hexagonal gallium(III) nitride, (Be_Ga–P_N) defect complex, charge 0, spin 1/2, about Cs symmetry, nucleus: Ga with 4 N at 1.94 to 1.95 Å, 4.77 Å from the atom with the most spin, mean of 2 alike
functional: DD-PBE0 on HSE06 geometries
remark: the isotropic part lacks core polarization
A_iso(⁶⁹Ga): 16.0 MHz
anisotropic part (A∥ − a_iso)/2 of the ⁶⁹Ga hyperfine interaction: 5.32 MHz